Calculated properties

HSE predicts that monoclinic BaNdInO<sub>4</sub> (No. 14) (remark: 4f levels left out) has a calculated E<sub>g</sub> (direct) of 4.35 eV.

AFQMC on cohesion (with the RPA's size correction) gives monoclinic SiPN<sub>3</sub> (No. 4) an auxiliary-field QMC cohesive energy E<sub>coh</sub> of 5.349 eV atom⁻¹ and a proportion of the cohesion energy arising from correlation effects of 44 %.